Computed values

According to r²SCAN+rVV10, amorphous Nb43Ti40La17 oxide (remark: a learned potential made the glass) has a density (d) of 4.735 g cm⁻³, a Young modulus of 92.480 GPa, a cation coordination number (mean) of 5.933, a bond length (mean) of 2.079 Å and an energy of formation of -3.199 eV per atom.

At the r2SCAN level, glassy B<sub>21</sub>Co<sub>73</sub>Mo<sub>6</sub> (remark: a learned potential made the glass) shows a mass per unit volume of 8.50 g cm⁻³.

At the r²SCAN+rVV10 level, amorphous Y39Hf38La23 oxynitride with 45% N (remark: a learned potential made the glass) shows a mass per unit volume of 6.92 g cm⁻³.

According to r²SCAN+rVV10, Hf<sub>0.52</sub>Ta<sub>0.48</sub>O<sub>2.24</sub> glass (remark: a learned potential made the glass) has a mass per unit volume of 8.72 g cm⁻³.

According to r²SCAN+rVV10, Si<sub>0.55</sub>Al<sub>0.24</sub>B<sub>0.21</sub>O<sub>x</sub>N<sub>y</sub> glass (N/(N+O) = 0.31) (remark: a learned potential made the glass) has a density (d) of 2.518 g cm⁻³, a Young modulus of 107.548 GPa, a cation coordination number (mean) of 3.802, a bond length (mean) of 1.669 Å and an energy of formation of -2.255 eV per atom.

At the r2SCAN level, amorphous W49Ni30N21 (remark: a learned potential made the glass) shows a mass per unit volume of 14.5 g cm⁻³.

At the r²SCAN+rVV10 level, Zn<sub>0.72</sub>Sn<sub>0.28</sub>O<sub>1.28</sub> glass (remark: a learned potential made the glass) shows a density (d) of 5.966 g cm⁻³, a Young modulus of 104.583 GPa, a cation coordination number (mean) of 4.694, a bond length (mean) of 2.016 Å and an energy of formation of -1.633 eV per atom.

According to r2SCAN, glassy B<sub>13</sub>Co<sub>87</sub> (remark: a learned potential made the glass) has a density (d) of 8.586 g cm⁻³, a mean coordination number of 12.355, a bond length (mean) of 2.438 Å and an energy of formation of 0.066 eV per atom.